MnNi5Te in P4/mmm was studied in r²SCAN, where its interband ε2 (3 eV) equals 12 and its interband ε2 (5 eV) equals 7.1. Within r²SCAN, BaNi6Al12 in R-3m is found to have an interband ε2 (3 eV) of 16 and an interband ε2 (5 eV) of 7.2. Mg5RhPd6 in Immm was studied in r²SCAN, where its interband ε2 (0.5 eV) equals 83, its interband ε2 (0.75 eV) equals 46, its interband ε2 (1 eV) equals 45, its interband ε2 (1.25 eV) equals 42, its interband ε2 (1.5 eV) equals 30 and its interband ε2 (2 eV) equals 19. Within r²SCAN, CrMn2Rh in P4/mmm is found to have an interband ε2 (0.5 eV) of 24, an interband ε2 (0.75 eV) of 30, an interband ε2 (1 eV) of 38, an interband ε2 (1.25 eV) of 35, an interband ε2 (1.5 eV) of 26 and an interband ε2 (2 eV) of 16.